Compound; Symmetry; System; Functional; Remark; Result
Zr3RhCu2Al3; P-62m; -; r2SCAN; -; density of states within about 0.2 eV of the Fermi level 0.693 states/eV per atom
TiWC; Cm; -; HSEsol; -; density of states within about 0.2 eV of the Fermi level 0.274 states/eV per atom
Mo3Al5; Cmmm; -; LDA; -; density of states within about 0.2 eV of the Fermi level 0.675 states/eV per atom
HfV2C2N; P3m1; -; optB86b-vdW; -; density of states within about 0.2 eV of the Fermi level 0.381 states/eV per atom
YPd; Cmcm; -2.4% uniaxial deformation along [010]; PBEsol; -; "density of states within about 0.2 eV of the Fermi level 0.645 states/eV per atom; mean Fermi velocity 4.863 10⁵ m/s; energy relative to the unstrained cell 3.876 meV/atom; uniaxial stress, positive in tension -2.511 GPa"
Ba2CoAgC; P4/mmm; at 3 GPa; r2SCAN; -; density of states within about 0.2 eV of the Fermi level 0.532 states/eV per atom
TaRhNi4; F-43m; +1.5% (001) biaxial strain, out-of-plane dimension fixed; r2SCAN; -; "density of states within about 0.2 eV of the Fermi level 1.073 states/eV per atom; mean in-plane stress, positive in tension 8.236 GPa"
Co2FePd5; I4/mmm; -; r2SCAN; -; "density of states within about 0.2 eV of the Fermi level 0.716 states/eV per atom; spin polarisation near the Fermi level -71.65 %; largest spin moment on one atom 3.547 μB"
PtAu; P63/mmc; -; HISS; -; "density of states within about 0.2 eV of the Fermi level 0.351 states/eV per atom; mean Fermi velocity 9.926 10⁵ m/s"
AgAl3; Pmmm; -; rev-vdW-DF2; -; density of states within about 0.2 eV of the Fermi level 0.327 states/eV per atom
YRh2Ga3; P6/mmm; -; HSEsol; -; density of states within about 0.2 eV of the Fermi level 0.430 states/eV per atom
Mo2TiSe6; C2/m; -; HISS; doubtful; density of states within about 0.2 eV of the Fermi level 0.119 states/eV per atom
MgPt2Ni; Cmmm; -; r2SCAN; -; "density of states within about 0.2 eV of the Fermi level 0.617 states/eV per atom; mean Fermi velocity 4.688 10⁵ m/s; spin polarisation near the Fermi level -46.28 %; largest spin moment on one atom 0.877 μB"
Sr4AgAs; P2/m; -; rVV10; -; "density of states within about 0.2 eV of the Fermi level 0.665 states/eV per atom; shear modulus (Hill average) 6.94 GPa; Young's modulus (Hill average) 18.45 GPa; Poisson's ratio (Hill average) 0.328; longitudinal speed of sound in a polycrystal 2.781 km/s; transverse speed of sound in a polycrystal 1.406 km/s"
VRhSb; F-43m; under an applied pressure of 7.5 GPa; r2SCAN+SOC; -; "density of states within about 0.2 eV of the Fermi level 0.681 states/eV per atom; largest spin moment on one atom 1.221 μB; largest orbital moment on one atom, in size 0.019 μB"
CaLaCoNi; Amm2; -; HSE06; -; "density of states within about 0.2 eV of the Fermi level 0.461 states/eV per atom; mean Fermi velocity 3.594 10⁵ m/s"